Relaxed structures from a DFT study of La at the coincidence interface of Cu(111) with bcc Ta(110)

They can include metastable forms and reference structures, such as a clean host or a free molecule. Learned potentials proposed many of the starting structures, and made any amorphous part.

A periodic cell (Cu97LaTa40), relaxed in r2SCAN with the first 24 atoms held:
138
Lattice="7.5846 4.379 0 -2.5282 8.7579 0 0.9129 1.7468 23.9855" pbc="T T T"
Ta 0.338 3.872 20.048
Ta 3.619 4.77 20.002
Ta 6.896 5.652 20.015
Ta 4.634 7.392 20.05
Ta -0.975 8.268 20.037
Ta 0.043 10.903 19.997
Ta 3.338 11.817 20.033
Ta 1.357 6.507 20.109
Ta 2.33 9.189 20.098
Ta 5.619 10.016 20.083
Cu 1.108 2.26 22.237
Cu 2.27 4.449 22.222
Cu 5.094 4.63 22.236
Cu 1.385 11.192 22.22
Cu 3.554 6.615 22.31
Cu 6.22 6.824 22.319
Cu 0.084 9.008 22.298
Cu 5.026 13.202 22.303
Cu 4.904 8.844 22.408
Cu 3.815 10.988 22.425
Cu 6.289 11.154 22.401
Cu 7.389 9.021 22.455
Cu 1.112 6.769 22.619
Cu 2.482 8.844 22.604
Cu 2.828 2.113 0.312
Cu 0.267 2.067 0.404
Cu 4.084 4.268 0.388
Cu 6.611 4.262 0.382
Cu -0.946 8.698 0.353
Cu 2.83 10.838 0.395
Cu 5.38 10.868 0.432
Cu 1.54 4.23 0.489
Cu 2.829 6.4 0.538
Cu 5.331 6.44 0.496
Cu 4.101 8.623 0.494
Cu 1.557 8.674 0.478
Cu -1.011 4.264 0.58
Cu 0.269 6.484 0.582
Cu 1.59 1.39 2.434
Cu 0.295 3.547 2.538
Cu 2.851 3.549 2.464
Cu 5.383 3.562 2.455
Cu 4.102 5.72 2.532
Cu 6.641 5.745 2.497
Cu 2.818 7.92 2.522
Cu 0.301 7.963 2.523
Cu 1.576 10.145 2.461
Cu 4.102 10.131 2.477
Cu 5.386 12.338 2.457
Cu 1.553 5.725 2.56
Cu -0.978 5.754 2.572
Cu 5.339 7.916 2.567
Cu 0.346 0.668 4.525
Cu 4.131 2.845 4.51
Cu 1.58 2.853 4.524
Cu 2.842 4.997 4.547
Cu 5.392 5.031 4.55
Cu 0.321 9.433 4.53
Cu 2.849 9.402 4.521
Cu 4.139 11.607 4.511
Cu 0.296 5.034 4.62
Cu -0.928 7.244 4.579
Cu 1.566 7.207 4.582
Cu 4.092 7.197 4.575
Cu 6.627 7.226 4.596
Cu 5.366 9.412 4.581
Cu 2.835 2.16 6.546
Cu 2.881 10.87 6.53
Cu 0.338 2.14 6.591
Cu 1.571 4.319 6.622
Cu 4.138 4.306 6.585
Cu 6.688 4.315 6.562
Cu 2.844 6.415 6.571
Cu 5.374 6.509 6.642
Cu -0.914 8.71 6.643
Cu 1.568 8.697 6.56
Cu 4.143 8.68 6.579
Cu 5.437 10.903 6.593
Cu 0.333 6.508 6.723
Cu 6.629 8.705 6.698
Cu 2.86 7.871 8.43
Cu 1.547 10.203 8.524
Cu 4.198 10.17 8.55
Cu 2.857 3.647 8.622
Cu 6.696 5.778 8.589
Cu 2.904 12.312 8.55
Cu 1.599 1.419 8.685
Cu 0.365 3.593 8.67
Cu 4.141 5.8 8.71
Cu 5.416 12.334 8.683
Cu -0.908 5.787 8.832
Cu 1.609 5.778 8.83
Cu 0.376 7.984 8.811
Cu 5.397 7.979 8.835
Cu 5.52 4.937 10.55
Cu 4.136 2.981 10.564
Cu 6.893 7.084 10.725
Cu 4.116 11.577 10.749
Cu 1.759 2.917 10.78
La 2.848 9.111 10.762
Cu 0.162 9.544 10.845
Cu 5.358 13.739 10.762
Cu 0.383 4.817 10.868
Cu 3.045 5.159 10.915
Cu -0.975 7.337 10.896
Cu 1.332 6.901 11.141
Cu 4.593 7.064 11.143
Cu 5.615 9.495 11.061
Ta 0.947 1.69 13.105
Ta 5.243 5.155 13.104
Ta 1.629 11.289 13.11
Ta 4.992 12.183 13.135
Ta 1.9 4.309 13.153
Ta -0.351 6.04 13.209
Ta 6.237 7.804 13.181
Ta 2.962 6.884 13.279
Ta 0.672 8.619 13.264
Ta 3.967 9.543 13.348
Ta 3.594 4.732 15.424
Ta 6.887 5.626 15.41
Ta 0.047 10.871 15.427
Ta 3.332 11.766 15.431
Ta 0.302 3.868 15.458
Ta 1.307 6.492 15.513
Ta 4.613 7.355 15.508
Ta -0.973 8.247 15.465
Ta 2.327 9.123 15.531
Ta 5.603 9.999 15.504
Ta 0.948 1.693 17.733
Ta 1.956 4.325 17.74
Ta 5.244 5.198 17.727
Ta 1.694 11.335 17.739
Ta -0.324 6.064 17.818
Ta 2.966 6.954 17.812
Ta 6.253 7.82 17.782
Ta 0.691 8.698 17.796
Ta 3.969 9.591 17.818
Ta 4.991 12.211 17.761

A periodic cell (Cu97LaTa40), relaxed in r2SCAN with the first 24 atoms held:
138
Lattice="7.5846 4.379 0 -2.5282 8.7579 0 0.9129 1.7468 23.9855" pbc="T T T"
Ta 0.338 3.872 20.048
Ta 3.619 4.77 20.002
Ta 6.896 5.652 20.015
Ta 4.634 7.392 20.05
Ta -0.975 8.268 20.037
Ta 0.043 10.903 19.997
Ta 3.338 11.817 20.033
Ta 1.357 6.507 20.109
Ta 2.33 9.189 20.098
Ta 5.619 10.016 20.083
Cu 1.108 2.26 22.237
Cu 2.27 4.449 22.222
Cu 5.094 4.63 22.236
Cu 1.385 11.192 22.22
Cu 3.554 6.615 22.31
Cu 6.22 6.824 22.319
Cu 0.084 9.008 22.298
Cu 5.026 13.202 22.303
Cu 4.904 8.844 22.408
Cu 3.815 10.988 22.425
Cu 6.289 11.154 22.401
Cu 7.389 9.021 22.455
Cu 1.112 6.769 22.619
Cu 2.482 8.844 22.604
Cu 2.838 2.053 0.322
Cu 0.28 2.004 0.391
Cu 4.1 4.209 0.38
Cu 6.622 4.196 0.373
Cu -0.937 8.636 0.36
Cu 2.838 10.774 0.397
Cu 5.389 10.8 0.436
Cu 1.548 4.166 0.479
Cu 2.833 6.332 0.53
Cu 5.343 6.377 0.489
Cu 4.109 8.547 0.483
Cu 1.559 8.614 0.493
Cu -0.997 4.201 0.582
Cu 0.28 6.422 0.6
Cu 1.616 1.277 2.432
Cu 5.408 3.445 2.445
Cu 5.407 12.214 2.448
Cu 0.325 3.428 2.529
Cu 2.887 3.452 2.454
Cu 4.118 5.608 2.525
Cu 6.665 5.626 2.467
Cu 2.821 7.808 2.517
Cu 1.594 10.034 2.482
Cu 4.116 9.989 2.463
Cu -0.965 5.625 2.592
Cu 1.574 5.606 2.569
Cu 0.309 7.844 2.556
Cu 5.357 7.793 2.567
Cu 0.385 0.491 4.487
Cu 1.675 2.709 4.487
Cu 4.175 2.697 4.525
Cu 5.421 4.863 4.51
Cu 2.863 9.23 4.543
Cu 4.167 11.387 4.457
Cu 0.332 4.841 4.628
Cu 2.88 4.866 4.595
Cu -0.927 7.047 4.609
Cu 1.577 7.035 4.6
Cu 6.671 7.047 4.557
Cu 4.07 7.055 4.555
Cu 5.382 9.208 4.622
Cu 0.353 9.263 4.56
Cu 4.194 12.768 6.439
Cu 0.483 1.957 6.466
Cu 5.337 6.329 6.501
Cu 2.928 10.635 6.547
Cu 4.199 4.129 6.62
Cu 1.624 8.443 6.604
Cu -0.895 8.481 6.636
Cu 0.433 10.699 6.581
Cu 1.656 4.107 6.667
Cu 0.35 6.251 6.682
Cu 2.85 6.277 6.696
Cu 6.686 8.424 6.71
Cu 4.117 8.456 6.681
Cu 5.431 10.611 6.657
Cu 1.736 9.795 8.585
Cu -0.668 9.95 8.642
Cu 2.889 11.954 8.585
Cu 2.974 3.378 8.703
La 6.742 5.534 8.729
Cu 0.407 7.653 8.691
Cu 5.54 11.935 8.702
Cu 0.546 3.436 8.802
Cu -0.839 5.439 8.793
Cu 4.047 5.551 8.773
Cu 2.896 7.682 8.843
Cu 5.344 7.835 8.79
Cu 4.163 9.898 8.754
Cu 1.638 5.553 8.867
Cu 0.444 9.128 10.615
Cu 1.747 11.182 10.57
Cu -0.886 6.966 10.791
Cu 4.214 11.195 10.826
Cu 1.864 2.615 10.884
Cu 5.549 4.457 10.934
Cu 5.496 9.148 10.929
Cu 0.391 4.65 10.982
Cu 3.149 4.803 10.976
Cu 1.553 6.834 11.013
Cu 4.392 6.95 10.968
Cu 2.849 8.992 10.954
Cu -1.907 9.098 10.96
Cu 6.887 6.841 11.097
Ta 0.699 8.787 13.126
Ta 1.674 11.472 13.101
Ta 0.908 1.813 13.208
Ta 1.897 4.434 13.213
Ta 5.186 5.406 13.216
Ta -0.335 6.189 13.188
Ta 2.933 7.069 13.226
Ta 3.956 9.698 13.192
Ta 4.922 12.315 13.17
Ta 6.213 8.004 13.268
Ta -0.965 8.346 15.438
Ta 0.06 10.971 15.433
Ta 3.317 11.866 15.436
Ta 0.303 3.979 15.497
Ta 3.567 4.846 15.473
Ta 6.874 5.736 15.463
Ta 1.304 6.607 15.499
Ta 4.572 7.481 15.508
Ta 2.308 9.235 15.471
Ta 5.593 10.111 15.48
Ta 0.949 1.735 17.742
Ta 5.234 5.245 17.749
Ta 1.696 11.371 17.733
Ta 1.95 4.376 17.765
Ta -0.325 6.117 17.807
Ta 2.949 7.01 17.806
Ta 6.245 7.873 17.79
Ta 0.689 8.743 17.776
Ta 3.966 9.631 17.796
Ta 4.989 12.248 17.753

A slab (Cu97LaTa40), relaxed in r2SCAN with the first 24 atoms held:
138
Lattice="7.5846 4.379 0 -2.5282 8.7579 0 0 0 34.55" pbc="T T F"
Ta 2.571 2.145 13.294
Ta 0.338 3.872 13.345
Ta 3.619 4.77 13.299
Ta 6.896 5.652 13.312
Ta 4.634 7.392 13.348
Ta -0.975 8.268 13.334
Ta 3.338 11.817 13.331
Ta 1.357 6.507 13.406
Ta 2.33 9.189 13.396
Ta 5.619 10.016 13.38
Cu 1.108 2.26 15.534
Cu 3.913 2.434 15.518
Cu 2.27 4.449 15.52
Cu 5.094 4.63 15.534
Cu 7.554 4.444 15.601
Cu 3.554 6.615 15.607
Cu 6.22 6.824 15.617
Cu 0.084 9.008 15.596
Cu -1.296 6.775 15.698
Cu 4.904 8.844 15.705
Cu 3.815 10.988 15.722
Cu -0.196 4.642 15.753
Cu 1.112 6.769 15.916
Cu 2.482 8.844 15.901
Ta 0.951 1.711 6.492
Ta 4.236 2.576 6.496
Ta 1.959 4.341 6.497
Ta 5.246 5.206 6.493
Ta -0.32 6.085 6.508
Ta 2.972 6.966 6.508
Ta 6.254 7.837 6.501
Ta 0.695 8.709 6.506
Ta 3.989 9.589 6.51
Ta 5 12.217 6.501
Ta 2.593 2.144 8.71
Ta 0.312 3.9 8.724
Ta 3.603 4.774 8.711
Ta 6.891 5.649 8.71
Ta 1.326 6.525 8.743
Ta 4.612 7.402 8.733
Ta -0.944 8.273 8.731
Ta 2.341 9.149 8.742
Ta 5.627 10.027 8.744
Ta 3.355 11.776 8.721
Ta 0.956 1.707 11.03
Ta 4.231 2.579 11.036
Ta 1.962 4.342 11.039
Ta 5.241 5.212 11.033
Ta -0.312 6.076 11.094
Ta 2.966 6.973 11.076
Ta 6.252 7.835 11.064
Ta 0.702 8.705 11.075
Ta 3.981 9.598 11.086
Ta 5.003 12.217 11.054
Cu 3.727 3.844 17.625
Cu -0.077 1.616 17.683
Cu 2.479 1.67 17.658
Cu 1.17 3.798 17.703
Cu 6.258 3.813 17.702
Cu 4.982 6 17.692
Cu -1.308 8.22 17.735
Cu 2.442 5.965 17.791
Cu 3.728 8.139 17.84
Cu 6.232 8.172 17.794
Cu 2.459 10.407 17.786
Cu 5.003 10.358 17.797
Cu -0.105 5.995 17.877
Cu 1.172 8.215 17.881
Cu 1.208 0.917 19.776
Cu -0.06 3.081 19.812
Cu 2.474 3.103 19.762
Cu 4.99 3.109 19.792
Cu 3.734 5.273 19.798
Cu 6.262 5.282 19.781
Cu 1.185 9.68 19.841
Cu 3.712 9.65 19.846
Cu 4.987 11.852 19.805
Cu -1.35 5.255 19.881
Cu 1.191 5.258 19.855
Cu 2.446 7.449 19.874
Cu 4.988 7.445 19.851
Cu -0.092 7.467 19.878
Cu 1.208 2.373 21.866
Cu 3.727 2.377 21.871
Cu -0.073 4.545 21.92
Cu 2.465 4.549 21.882
Cu 4.994 4.56 21.866
Cu 7.524 4.562 21.858
Cu -1.348 6.736 21.913
Cu 1.181 6.733 21.92
Cu 3.718 6.731 21.902
Cu 6.259 6.741 21.886
Cu -0.076 8.941 21.892
Cu 2.448 8.931 21.907
Cu 4.974 8.92 21.916
Cu 3.722 11.125 21.877
Cu -0.062 1.641 23.942
Cu 2.462 1.637 23.946
Cu 3.726 3.824 23.944
Cu 6.255 3.825 23.926
Cu 4.991 6.011 23.946
Cu -1.338 8.198 23.947
Cu 2.456 10.397 23.947
Cu 1.194 3.823 23.969
Cu -0.078 6.003 23.99
Cu 2.449 6.001 23.963
Cu 1.186 8.199 23.963
Cu 3.716 8.192 23.96
Cu 6.251 8.199 23.979
Cu 4.982 10.381 23.967
Cu 1.192 0.889 25.993
Cu 2.454 3.095 26.002
Cu 4.984 3.098 26.009
Cu 3.732 5.29 25.998
Cu 6.257 5.276 25.989
Cu -0.075 7.468 26.019
Cu 2.464 7.471 26.006
Cu 4.986 7.473 26.014
Cu 1.189 9.662 26.021
Cu 3.706 9.664 26.001
Cu 4.972 11.85 25.994
Cu -0.069 3.11 26.06
Cu -1.323 5.271 26.078
Cu 1.177 5.272 26.073
Cu 1.241 2.314 28.03
Cu 2.529 4.539 28.039
Cu 6.197 6.698 28.036
Cu -1.37 6.808 28.043
Cu 1.22 6.797 28.048
Cu 4.907 8.922 28.046
Cu 3.724 2.357 28.072
Cu 5.001 4.529 28.059
Cu 7.506 4.587 28.062
Cu 3.709 6.735 28.084
Cu -0.066 8.914 28.083
Cu 2.442 8.957 28.07
Cu 3.729 11.127 28.061
La -0.074 4.55 29.266

A slab (Cu98LaTa40), relaxed in r2SCAN with the first 24 atoms held:
139
Lattice="7.5846 4.379 0 -2.5282 8.7579 0 0 0 34.55" pbc="T T F"
Ta 2.571 2.145 13.294
Ta 0.338 3.872 13.345
Ta 3.619 4.77 13.299
Ta 6.896 5.652 13.312
Ta 4.634 7.392 13.348
Ta -0.975 8.268 13.334
Ta 3.338 11.817 13.331
Ta 1.357 6.507 13.406
Ta 2.33 9.189 13.396
Ta 5.619 10.016 13.38
Cu 1.108 2.26 15.534
Cu 3.913 2.434 15.518
Cu 2.27 4.449 15.52
Cu 5.094 4.63 15.534
Cu 7.554 4.444 15.601
Cu 3.554 6.615 15.607
Cu 6.22 6.824 15.617
Cu 0.084 9.008 15.596
Cu -1.296 6.775 15.698
Cu 4.904 8.844 15.705
Cu 3.815 10.988 15.722
Cu -0.196 4.642 15.753
Cu 1.112 6.769 15.916
Cu 2.482 8.844 15.901
Ta 0.95 1.711 6.494
Ta 4.236 2.576 6.497
Ta 1.959 4.341 6.498
Ta 5.245 5.207 6.495
Ta -0.32 6.086 6.51
Ta 2.972 6.966 6.508
Ta 6.254 7.838 6.502
Ta 0.695 8.709 6.507
Ta 3.988 9.589 6.51
Ta 4.999 12.216 6.502
Ta 2.593 2.144 8.711
Ta 0.312 3.901 8.725
Ta 3.601 4.774 8.712
Ta 6.89 5.649 8.712
Ta 1.326 6.525 8.744
Ta 4.612 7.402 8.733
Ta -0.944 8.272 8.731
Ta 2.342 9.149 8.742
Ta 5.626 10.026 8.744
Ta 3.355 11.776 8.721
Ta 0.956 1.706 11.03
Ta 4.232 2.578 11.037
Ta 1.962 4.342 11.039
Ta 5.24 5.212 11.033
Ta -0.312 6.076 11.094
Ta 2.966 6.973 11.076
Ta 6.252 7.835 11.063
Ta 0.702 8.705 11.075
Ta 3.981 9.598 11.086
Ta 5.001 12.217 11.054
Cu 3.725 3.844 17.623
Cu -0.077 1.615 17.685
Cu 2.477 1.668 17.659
Cu 1.167 3.798 17.706
Cu 6.257 3.814 17.702
Cu 4.982 6 17.694
Cu -1.308 8.22 17.735
Cu 2.442 5.962 17.79
Cu 3.73 8.137 17.84
Cu 6.232 8.172 17.796
Cu 2.46 10.407 17.783
Cu 5.002 10.358 17.795
Cu -0.105 5.993 17.876
Cu 1.172 8.214 17.88
Cu 1.207 0.916 19.779
Cu -0.063 3.08 19.817
Cu 2.471 3.102 19.756
Cu 4.989 3.11 19.788
Cu 3.734 5.272 19.8
Cu 6.263 5.282 19.786
Cu 3.711 9.649 19.843
Cu 1.186 9.681 19.835
Cu 4.987 11.854 19.803
Cu -1.355 5.259 19.878
Cu 1.189 5.257 19.855
Cu 2.448 7.444 19.871
Cu 4.988 7.444 19.857
Cu -0.09 7.466 19.876
Cu 1.202 2.37 21.867
Cu 3.723 2.378 21.861
Cu -0.083 4.547 21.913
Cu 2.461 4.543 21.876
Cu 4.996 4.561 21.87
Cu 7.524 4.563 21.867
Cu -1.347 6.743 21.912
Cu 1.182 6.729 21.921
Cu 3.719 6.727 21.911
Cu 6.255 6.739 21.904
Cu -0.071 8.941 21.886
Cu 2.448 8.924 21.895
Cu 4.972 8.922 21.917
Cu 3.722 11.13 21.868
Cu 2.458 1.64 23.935
Cu 1.174 3.825 23.949
Cu 3.725 3.825 23.936
Cu 6.262 3.832 23.935
Cu 2.459 10.392 23.914
Cu -0.065 1.635 23.965
Cu -0.082 6.01 23.991
Cu 2.452 5.983 23.962
Cu 4.987 6.004 23.979
Cu -1.319 8.216 23.952
Cu 1.19 8.191 23.958
Cu 3.714 8.186 23.961
Cu 6.236 8.198 23.988
Cu 4.982 10.395 23.956
Cu 1.206 0.913 26.041
Cu -0.086 3.092 26.042
Cu 2.429 3.11 25.964
Cu 4.993 3.094 25.962
Cu 3.724 5.265 26.05
Cu 6.25 5.275 26.043
Cu 2.454 7.431 25.988
Cu 1.196 9.661 25.968
Cu 3.719 9.658 25.977
Cu 5.015 11.873 25.98
Cu -1.356 5.288 26.055
Cu 1.18 5.278 26.051
Cu -0.067 7.482 26.054
Cu 4.971 7.47 26.054
Cu 3.673 2.397 27.963
Cu 2.458 8.877 27.988
Cu 3.765 11.148 27.988
Cu 1.189 2.37 28.091
Cu 2.448 4.546 28.096
Cu 4.986 4.52 28.128
Cu -0.092 4.557 28.089
Cu 7.524 4.555 28.093
Cu 1.192 6.742 28.105
Cu 3.717 6.729 28.104
Cu 6.237 6.74 28.086
Cu -1.335 6.759 28.103
Cu 4.95 8.949 28.136
Cu -0.037 8.957 28.132
La 2.404 10.408 30.206

A slab (Cu97LaTa40), relaxed in r2SCAN with the first 24 atoms held:
138
Lattice="7.5846 4.379 0 -2.5282 8.7579 0 0 0 34.55" pbc="T T F"
Ta 2.571 2.145 13.294
Ta 0.338 3.872 13.345
Ta 3.619 4.77 13.299
Ta 6.896 5.652 13.312
Ta 4.634 7.392 13.348
Ta -0.975 8.268 13.334
Ta 3.338 11.817 13.331
Ta 1.357 6.507 13.406
Ta 2.33 9.189 13.396
Ta 5.619 10.016 13.38
Cu 1.108 2.26 15.534
Cu 3.913 2.434 15.518
Cu 2.27 4.449 15.52
Cu 5.094 4.63 15.534
Cu 7.554 4.444 15.601
Cu 3.554 6.615 15.607
Cu 6.22 6.824 15.617
Cu 0.084 9.008 15.596
Cu -1.296 6.775 15.698
Cu 4.904 8.844 15.705
Cu 3.815 10.988 15.722
Cu -0.196 4.642 15.753
Cu 1.112 6.769 15.916
Cu 2.482 8.844 15.901
La 3.99 7.192 4.041
Ta 4.204 2.562 6.441
Ta 1.996 4.322 6.447
Ta 0.938 1.718 6.457
Ta 5.25 5.166 6.491
Ta -0.312 6.076 6.474
Ta 6.194 7.831 6.496
Ta 0.686 8.725 6.458
Ta 3.977 9.627 6.5
Ta 5.063 12.225 6.454
Ta 2.979 6.974 6.617
Ta 2.581 2.143 8.7
Ta 0.308 3.898 8.703
Ta 3.602 4.751 8.724
Ta 6.897 5.643 8.711
Ta -0.934 8.277 8.718
Ta 2.327 9.17 8.749
Ta 5.633 10.039 8.745
Ta 3.357 11.777 8.691
Ta 1.323 6.523 8.751
Ta 4.622 7.408 8.774
Ta 0.955 1.709 11.025
Ta 4.23 2.577 11.026
Ta 1.958 4.339 11.036
Ta 5.244 5.209 11.036
Ta 5.004 12.219 11.041
Ta -0.311 6.077 11.092
Ta 2.966 6.974 11.082
Ta 6.257 7.838 11.062
Ta 0.696 8.706 11.07
Ta 3.982 9.603 11.091
Cu 3.727 3.845 17.623
Cu -0.077 1.615 17.68
Cu 2.478 1.671 17.659
Cu 1.169 3.799 17.701
Cu 6.256 3.813 17.701
Cu 4.981 6.002 17.69
Cu -1.311 8.218 17.735
Cu 2.443 5.967 17.789
Cu 3.727 8.141 17.842
Cu 6.23 8.173 17.793
Cu 2.457 10.408 17.789
Cu 5 10.358 17.797
Cu -0.107 5.995 17.875
Cu 1.171 8.218 17.881
Cu 1.206 0.916 19.773
Cu -0.058 3.079 19.805
Cu 2.475 3.105 19.76
Cu 4.989 3.109 19.797
Cu 1.193 5.259 19.849
Cu 3.736 5.276 19.794
Cu 6.262 5.282 19.776
Cu 1.182 9.68 19.846
Cu 4.982 11.851 19.806
Cu -1.354 5.255 19.878
Cu 4.988 7.446 19.853
Cu -0.094 7.467 19.875
Cu 2.444 7.451 19.876
Cu 3.708 9.651 19.852
Cu 1.213 2.369 21.857
Cu 3.727 2.378 21.873
Cu -0.071 4.54 21.902
Cu 2.472 4.554 21.878
Cu 4.997 4.566 21.867
Cu 7.521 4.559 21.856
Cu -1.353 6.735 21.906
Cu 1.178 6.731 21.917
Cu 3.719 6.737 21.901
Cu 6.261 6.739 21.88
Cu -0.081 8.934 21.894
Cu 2.445 8.931 21.913
Cu 4.97 8.922 21.919
Cu 3.718 11.124 21.887
Cu -0.057 1.632 23.927
Cu 2.472 1.629 23.944
Cu 1.205 3.817 23.942
Cu 3.736 3.82 23.945
Cu 6.253 3.817 23.937
Cu 4.989 6.017 23.947
Cu -1.344 8.189 23.949
Cu -0.089 5.998 23.964
Cu 2.457 6.011 23.96
Cu 1.19 8.197 23.964
Cu 3.711 8.212 23.98
Cu 6.238 8.197 23.958
Cu 2.467 10.383 23.965
Cu 4.958 10.375 23.98
Cu 1.198 0.91 25.991
Cu -0.076 3.095 25.992
Cu 2.469 3.095 25.998
Cu 5.002 3.073 25.992
Cu -1.367 5.283 26.005
Cu 1.191 5.281 26.003
Cu 3.723 5.292 26.003
Cu 6.254 5.276 25.987
Cu -0.075 7.473 26.007
Cu 2.465 7.493 26.007
Cu 4.97 7.495 26.002
Cu 1.222 9.663 25.999
Cu 4.974 11.832 25.996
Cu 1.189 2.369 28.032
Cu 3.733 2.363 28.026
Cu 4.987 4.548 28.023
Cu -0.08 4.564 28.03
Cu 2.453 4.555 28.04
Cu 7.517 4.553 28.022
Cu -1.344 6.745 28.031
Cu 6.242 6.747 28.022
Cu 1.198 6.753 28.037
Cu 3.722 6.753 28.033
Cu -0.061 8.943 28.029
Cu 4.962 8.947 28.005
Cu 2.483 8.95 28.002
Cu 3.724 11.098 27.995

A slab (Cu98LaTa40), relaxed in r2SCAN with the first 24 atoms held:
139
Lattice="7.5846 4.379 0 -2.5282 8.7579 0 0 0 34.55" pbc="T T F"
Ta 2.571 2.145 13.294
Ta 0.338 3.872 13.345
Ta 3.619 4.77 13.299
Ta 6.896 5.652 13.312
Ta 4.634 7.392 13.348
Ta -0.975 8.268 13.334
Ta 3.338 11.817 13.331
Ta 1.357 6.507 13.406
Ta 2.33 9.189 13.396
Ta 5.619 10.016 13.38
Cu 1.108 2.26 15.534
Cu 3.913 2.434 15.518
Cu 2.27 4.449 15.52
Cu 5.094 4.63 15.534
Cu 7.554 4.444 15.601
Cu 3.554 6.615 15.607
Cu 6.22 6.824 15.617
Cu 0.084 9.008 15.596
Cu -1.296 6.775 15.698
Cu 4.904 8.844 15.705
Cu 3.815 10.988 15.722
Cu -0.196 4.642 15.753
Cu 1.112 6.769 15.916
Cu 2.482 8.844 15.901
La 2.935 9.339 4.042
Ta 5.276 5.221 6.439
Ta 4.964 12.237 6.449
Ta 0.964 1.706 6.457
Ta 4.232 2.616 6.492
Ta 1.898 4.333 6.45
Ta -0.326 6.095 6.473
Ta 2.982 6.93 6.5
Ta 6.264 7.822 6.455
Ta 0.753 8.716 6.501
Ta 3.982 9.586 6.617
Ta 2.585 2.152 8.709
Ta 0.302 3.897 8.712
Ta 3.6 4.774 8.681
Ta 6.902 5.651 8.701
Ta 1.319 6.514 8.746
Ta 4.628 7.382 8.74
Ta -0.938 8.276 8.709
Ta 3.354 11.8 8.733
Ta 2.332 9.145 8.782
Ta 5.629 10.032 8.75
Ta 0.957 1.705 11.025
Ta 4.228 2.583 11.04
Ta 1.958 4.341 11.027
Ta 5.242 5.214 11.022
Ta -0.314 6.076 11.091
Ta 2.966 6.968 11.08
Ta 6.257 7.835 11.059
Ta 0.697 8.703 11.073
Ta 3.981 9.598 11.092
Ta 5.005 12.221 11.05
Cu 3.726 3.844 17.624
Cu -0.077 1.615 17.683
Cu 2.477 1.67 17.659
Cu 1.169 3.799 17.703
Cu 6.256 3.814 17.702
Cu 4.982 6.001 17.69
Cu -1.31 8.219 17.735
Cu 2.443 5.965 17.789
Cu 3.728 8.14 17.84
Cu 6.231 8.173 17.793
Cu 2.457 10.407 17.786
Cu 5 10.358 17.796
Cu -0.106 5.995 17.875
Cu 1.171 8.217 17.88
Cu 1.206 0.914 19.777
Cu -0.061 3.08 19.808
Cu 2.473 3.102 19.762
Cu 4.987 3.107 19.794
Cu 1.191 5.259 19.85
Cu 3.735 5.273 19.797
Cu 6.261 5.281 19.781
Cu 1.183 9.68 19.843
Cu 3.709 9.65 19.846
Cu 4.983 11.851 19.805
Cu -1.354 5.257 19.877
Cu 2.446 7.449 19.873
Cu 4.988 7.444 19.851
Cu -0.093 7.468 19.876
Cu 1.206 2.369 21.861
Cu 3.724 2.378 21.875
Cu -0.074 4.544 21.906
Cu 2.465 4.552 21.878
Cu 4.995 4.56 21.868
Cu 7.521 4.559 21.862
Cu -1.351 6.739 21.908
Cu 1.181 6.734 21.916
Cu 3.719 6.733 21.902
Cu 6.258 6.739 21.885
Cu -0.078 8.939 21.895
Cu 2.446 8.931 21.906
Cu 4.971 8.922 21.912
Cu 3.717 11.126 21.88
Cu -0.063 1.63 23.94
Cu 2.46 1.634 23.946
Cu 1.197 3.817 23.949
Cu 3.727 3.823 23.945
Cu 6.254 3.822 23.94
Cu -0.08 6.003 23.968
Cu 2.454 6.003 23.96
Cu 4.989 6.006 23.953
Cu -1.339 8.199 23.954
Cu 1.185 8.196 23.965
Cu 3.712 8.192 23.966
Cu 6.245 8.193 23.962
Cu 2.455 10.39 23.952
Cu 4.976 10.384 23.962
Cu 1.193 0.904 26.007
Cu -0.072 3.091 26.009
Cu 2.458 3.094 26.008
Cu 4.986 3.094 26.007
Cu -1.343 5.278 26.021
Cu 1.188 5.279 26.017
Cu 3.72 5.282 26.013
Cu 6.251 5.282 26.005
Cu -0.078 7.47 26.02
Cu 2.45 7.468 26.02
Cu 4.98 7.469 26.018
Cu 1.19 9.661 26.014
Cu 3.714 9.659 26.017
Cu 4.981 11.85 26.012
Cu 1.192 2.366 28.049
Cu 4.984 4.555 28.049
Cu 7.511 4.555 28.05
Cu 3.719 2.366 28.051
Cu -0.076 4.553 28.057
Cu 2.454 4.554 28.053
Cu -1.341 6.744 28.06
Cu 1.187 6.742 28.062
Cu 3.716 6.743 28.059
Cu 6.247 6.744 28.052
Cu -0.075 8.934 28.056
Cu 2.451 8.933 28.06
Cu 4.979 8.932 28.061
Cu 3.717 11.123 28.054
